| crystal | system | method | remark | result |
|---|---|---|---|---|
| Nb segregant at the Al-terminated Rh(111)/α-Al$_{2}$O$_{3}$(0001) coincidence interface | substituting for Rh 3.2 Å from the interface plane, one solute atom per 0.75 nm², matched at 3:1 surface cells, rotated by 30°, Al$_{2}$O$_{3}$ strained by -2.2% and -2.2% | DFT (r2SCAN) | not checked against measurements; an idealized interface, with no sites tried inside the Al2O3; the cell's two interfaces act on each other across the thin layer; a lower structure may exist; the host has moments that may be an artifact | segregation energy relative to a substitutional site in bulk Rh (negative = favorable segregation) -0.33 eV |
| germanium at the Σ5 (210)[001] symmetric tilt grain boundary in fcc rhodium | solute coverage of one atom per 0.81 nm² | RPBE | the same calculation in r2SCAN missed its lab check | segregation energy at the preferred site with respect to the substitutional position in bulk Rh (negative = exothermic) -0.78 eV |